Simulation summary

The (0001) surface of CrRu3 (space group P63/mmc) (4.2 Å film) was studied in LDA, where its vacuum work function equals 5.22 eV. Mn₄Co₃Ni(1 1 0) surface (space group #123) (t_film = 10.0 Å) was studied in r2SCAN+rVV10, where its vacuum work function equals 4.41 eV. RhSnTe(0 0 1) surface (space group #14) (t_film = 12.0 Å) was studied in HSE06, where its vacuum work function equals 4.50 eV. Within OFR2, Pd₂NiAu₃Sn₆(1 0 0) surface (space group #12) (t_film = 10.8 Å) is found to have a vacuum work function of 4.23 eV. Within PBEsol, In₄GaTe₃Se₂(0 1 0) surface (space group #160) (t_film = 6.3 Å) is found to have a vacuum work function of 4.36 eV. The (11-20) surface of AuCuSn2 (space group R-3) (7.3 Å film) was studied in PBEsol, where its vacuum work function equals 4.29 eV. Within PBEsol, ThPtIn(101̄0) surface (space group #189) (t_film = 13.0 Å) is found to have a vacuum work function of 3.28 eV. Within r2SCAN, Ti₃Sb(1 0 0) surface (space group #140) (t_film = 10.4 Å) is found to have a vacuum work function of 4.08 eV. Within LDA, IrPd₃(1 0 0) surface (space group #139) (t_film = 7.8 Å) is found to have a vacuum work function of 5.61 eV. L12 YPd₃(1 1 1) surface (space group #221) (t_film = 9.4 Å) was studied in r2SCAN, where its vacuum work function equals 4.03 eV. Within HSE06, ScNbGe(0 0 1) surface (space group #129) (t_film = 22.1 Å) is found to have a vacuum work function of 2.58 eV. A (010) film of VMo3 (about 9 Å thick ({110} on the underlying cubic axes), with Ti for the outermost V) was studied in HSE06, where its vacuum work function equals 4.67 eV. Within HSE06, Sc₅Pd₄Al(1 1 0) surface (space group #123) (t_film = 7.0 Å) is found to have a vacuum work function of 3.67 eV. Within LDA, Mg₄PdAl(1 0 0) surface (space group #97) (t_film = 6.7 Å) is found to have a vacuum work function of 3.47 eV. Within r2SCAN, a (001) film of Fe3Pt2 (about 9 Å thick ({100} on the underlying cubic axes)) is found to have a vacuum work function of 4.58 eV. A (101̄0)-cut slab of Sr₂LaAg₆ (approximately 14 Å in thickness, {11-20}-oriented in the parent hexagonal frame, gold in place of the outermost silver) was studied in PBEsol, where its vacuum work function equals 3.41 eV. WTi₃Mo₂C₆(1 0 0) surface (space group #12) (t_film = 4.6 Å) was studied in HSE06, where its vacuum work function equals 4.10 eV. Within r2SCAN+rVV10, the (101) surface of Cr8Rh (space group I4/mmm) (10.8 Å film) is found to have a vacuum work function of 4.12 eV. SrZnGa₂(0 0 1) surface (space group #63) (t_film = 10.1 Å) was studied in r2SCAN, where its vacuum work function equals 4.03 eV. A 2D sheet of FeRhSe₂ (space group #115) (1-layer) was studied in LDA, where its vacuum work function equals 4.26 eV. A (001)-cut slab of Au₆Cu₅In (~13 Å thick ({110} of the parent cubic lattice), outermost Au replaced by Ag) was studied in WC, where its vacuum work function equals 4.63 eV. Within HISS, Sr₂MgSn(1 1 0) surface (space group #225) (t_film = 8.5 Å) is found to have a vacuum work function of 3.12 eV. NiS₂(1 0 0) surface (space group #58) (t_film = 13.6 Å) was studied in r2SCAN+rVV10, where its vacuum work function equals 5.25 eV. The (001) surface of Mn5Fe2 (space group C2/c) (9.4 Å film) was studied in PBEsol (remark: doubtful), where its vacuum work function equals 4.24 eV. Within PBEsol, AgCuSnTe₃(0 1 0) surface (space group #11) (t_film = 8.6 Å) is found to have a vacuum work function of 4.82 eV. Within r2SCAN, the (001) surface of Cd4HgO5 (space group I4/m) (7.1 Å film) (remark: doubtful) is found to have a vacuum work function of 5.07 eV. Within TM, Cs₂Ni₃Te₄(1 1 0) surface (space group #69) (t_film = 11.4 Å) is found to have a vacuum work function of 3.13 eV. VCu₃O₆(1 1 0) surface (space group #36) (t_film = 13.2 Å) was studied in PBEsol, where its vacuum work function equals 6.27 eV. Y₅Ir₄Ni(1 1 0) surface (space group #123) (t_film = 7.1 Å) was studied in PBEsol, where its vacuum work function equals 3.78 eV. Within r2SCAN, a (010) film of TaMoSi (about 12 Å thick ({100} on the underlying tetragonal axes)) is found to have a vacuum work function of 3.88 eV. IrCo₄Ag₃(112̄0) surface (space group #156) (t_film = 5.3 Å) was studied in PBEsol, where its vacuum work function equals 4.62 eV. A neutral S vacancy defect (site 3 of 4) in a sheet of Hf₂ZrS₄Se₂ (27-atom simulation cell) was studied in r2SCAN+D3(BJ)-ATM, where its vacuum work function equals 4.89 eV.